{"formula": "a-InGaZnO4 model prepared by cooling at 270 K/ps", "case": "O atom (bonded to 1 In, 1 Ga and 1 Zn at 1.82 to 2.10 Å), defect-free, quenched sample 5", "xc": "r2SCAN with semicore states", "remark": "such values missed their lab check; a learned potential made the glass", "¹⁷O quadrupolar coupling constant C_Q [MHz]": 5.36}